| Formula | Space group | Case | Method | Remark | Result | experimental value |
|---|---|---|---|---|---|---|
| tetragonal lead titanate | - | +1.6% [110] uniaxial strain | DFT (PBEsol) | - | lowest optical-branch frequency at the BZ center (negative for an imaginary mode) 73.04 cm⁻¹; orientationally averaged electronic relative permittivity εr,∞ 7.369; static refractive index n(0) averaged over directions 2.715 | unstrained PbTiO3 (P4mm): electronic permittivity 7 (300 K); unstrained PbTiO3 (tetragonal, P4mm): refractive index 2.75 (at 589 nm) |
| NiCuAl3 | P3m1 | - | PET-OMat-S (machine-learned potential) | - | lowest optical-branch frequency at the BZ center (negative for an imaginary mode) 159.5 cm⁻¹ | - |
| intermetallic AuAg2NiIn | R3m | - | SevenNet-l3i5 (machine-learned potential) | - | lowest optical-branch frequency at the BZ center (negative for an imaginary mode) 38.84 cm⁻¹ | - |
| zinc-blende AlP | F-43m | -4.5% uniaxial strain along [110] | r2SCAN+D3(BJ) | - | lowest optical-branch frequency at the BZ center (negative for an imaginary mode) 449.8 cm⁻¹ | - |
| copper aluminum ditelluride (CuAlTe2) | R3m | - | PET-MAD-S 1.6 (machine-learned potential) | - | lowest optical-branch frequency at the BZ center (negative for an imaginary mode) 46.77 cm⁻¹ | - |
| cubic strontium hafnate | - | - | DFT (PBEsol) | - | lowest optical-branch frequency at the BZ center (negative for an imaginary mode) -33.84 cm⁻¹; orientationally averaged electronic relative permittivity εr,∞ 4.432; static refractive index n(0) averaged over directions 2.105; Δn (ne − no) 0.000 | - |
| molybdenum ditelluride (MoTe2) | - | atomically thin sheet | r2SCAN+rVV10+SOC | - | lowest optical-branch frequency at the BZ center (negative for an imaginary mode) 118.5 cm⁻¹ | - |
| Cu2GaAlO4 (copper gallium aluminum oxide) | P2/m | - | DFT (PBE) | - | lowest optical-branch frequency at the BZ center (negative for an imaginary mode) 89.46 cm⁻¹; orientationally averaged electronic relative permittivity εr,∞ 5.632 | - |
| Li3NbS4 (lithium niobium sulfide) | P-43m | ε_biax = +2.25% in the (001) plane | DFT (PBEsol) | - | lowest optical-branch frequency at the BZ center (negative for an imaginary mode) 88.43 cm⁻¹ | - |
| K2PtC2 (potassium platinum carbide) | P-3m1 | - | DFT (PBE) | - | lowest optical-branch frequency at the BZ center (negative for an imaginary mode) 51.91 cm⁻¹ | - |
| NbWTe4 | P-6m2 | - | vdW-DF | - | lowest optical-branch frequency at the BZ center (negative for an imaginary mode) 20.16 cm⁻¹ | - |
| In4SbAs3 | P-43m | - | DFT (PBE) | doubtful | lowest optical-branch frequency at the BZ center (negative for an imaginary mode) 44.76 cm⁻¹ | - |